According to hybrid DFT (HSE06), Ga_Si–Ti_Si in 4H-carborundum (4H polytype, charge 0, spin 1/2, on the hexagonal site of Si and the quasi-cubic site of Si, about Cs symmetry, nucleus: Ti with 4 C at 1.97 to 2.01 Å, part of the defect, 3.7 Å from the atom with the most spin) (remark: not checked against measurements; probably depends on the cell's size) has a nuclear quadrupole coupling constant CQ of ⁴⁷Ti of 15.2 MHz and an asymmetry parameter η of 0.54.